Simulation summary

Task: estimate the GGA-PBEsol result for hexagonal scandium vanadium arsenide ScV<sub>3</sub>As<sub>5</sub> in P-62m (at 6 GPa).
Answer: density of states within about 0.2 eV of the Fermi level 0.732 states/eV per atom, spin polarisation near the Fermi level 23.10 % and largest spin moment on one atom 0.660 μB

Q: What does GGA-PBE give for orthorhombic SnSiO<sub>4</sub> in C222<sub>1</sub>?
A: The bulk modulus is 14 GPa.

Task: estimate the GGA-PBEsol result for monoclinic Al<sub>8</sub>O<sub>8</sub>TeSe<sub>3</sub> in C2/m.
Answer: lattice constant a 10.12 Å, lattice constant b 10.12 Å, lattice constant c 6.505 Å, density 3.835 g/cm³, mean distance to the nearest neighbour 1.992 Å and β of the conventional cell 113.0 °

Q: What does HSE06@PBE give for cubic strontium sulfide SrS in Fm-3m (on the lattice of SrSe)?
A: The calculated band gap is 3.67 eV.
In experiments on unstrained SrS (face-centred cubic, Fm-3m), the band gap is 4.3 eV.

Q: What does GGA-PBE give for rhombohedral hafnium zirconium nitride Hf<sub>4</sub>ZrN<sub>5</sub> in R-3m?
A: The formation energy is -1.86 eV per atom.

Task: estimate the PET-MAD-S 1.6 (machine-learned potential) result for hexagonal tantalum niobium nitride Ta<sub>2</sub>Nb<sub>3</sub>N<sub>5</sub> in P-6m2.
Answer: bulk modulus 280 GPa

Q: What does GGA-PBE give for a freestanding sheet of GeBiSbSe<sub>4</sub>?
A: The electron affinity is 4.77 eV.

Task: estimate the GGA-PBE result for a freestanding sheet of niobium selenide NbSe<sub>2</sub>.
Answer: work function 4.91 eV

Task: estimate the rev-vdW-DF2 result for trigonal AlSb<sub>2</sub>PTe<sub>5</sub> in P-3m1 (P-3m1 order with 0% unlike pairs).
Answer: density of states within about 0.4 eV of the Fermi level 0.472 states/eV per atom and energy relative to the P3m1 order 0.990 meV/atom

Q: What does r²SCAN give for monoclinic gallium scandium aluminum nitride GaSc<sub>3</sub>AlN<sub>5</sub> in Cm?
A: The electron effective mass is 0.41 electron masses.

Task: estimate the GGA-PBEsol result for monoclinic aluminum gallium nitride AlGa<sub>2</sub>N<sub>3</sub> in Cc.
Answer: hole mass (harmonic mean over directions) 0.476 m_e

Q: What does LAK give for orthorhombic hafnium tungsten oxide HfWO<sub>5</sub> in Pmn2<sub>1</sub> (remark: doubtful)?
A: The hole mass (harmonic mean over directions) is 2.409 m_e.